First-principles data

Task: estimate the RPBE result for a NbTiO4(11-1) slab (Pc) (slab: large).
Answer: H adsorption energy (RPBE) 0.03 eV

Task: estimate the RPBE result for a Co3GeSi5(0001) slab (P-3m1) (slab: large).
Answer: H adsorption energy (RPBE) 0.11 eV, S adsorption energy (RPBE) -0.22 eV and ΔE_H* − ΔE_S* (RPBE) 0.33 eV

Q: What does RPBE give for GaNbSi (Cmcm) (remark: −0.18 eV and −0.21 eV on other faces)?
A: The H adsorption energy (RPBE) is 0.08 eV.

Q: What does RPBE give for a Co2GeAs(101) slab (Pmn21) (slab: large)?
A: The H adsorption energy (RPBE) is -0.21 eV, the S adsorption energy (RPBE) is -0.95 eV and the ΔE_H* − ΔE_S* (RPBE) is 0.74 eV.

Q: What does RPBE give for a Zr2SmN3(10-12) slab (P-3m1)?
A: The H adsorption energy (RPBE) is -0.27 eV.

Task: estimate the RPBE result for a PtCuS2(001) slab (Pmmm) (slab: large).
Answer: H adsorption energy (RPBE) 0.30 eV, S adsorption energy (RPBE) 0.73 eV and ΔE_H* − ΔE_S* (RPBE) -0.44 eV

Task: estimate the RPBE result for a BeHg2Cu5Ge2Te10(001) slab (I-4).
Answer: H adsorption energy (RPBE) 0.45 eV, RPBE Ead(CO) -0.02 eV and RPBE ΔΔE_ads (H − CO) 0.47 eV

Task: estimate the RPBE result for an Ir2Ni3P3(001) slab (I4/mmm) (slab: large).
Answer: H adsorption energy (RPBE) -0.04 eV, S adsorption energy (RPBE) 0.03 eV and ΔE_H* − ΔE_S* (RPBE) -0.07 eV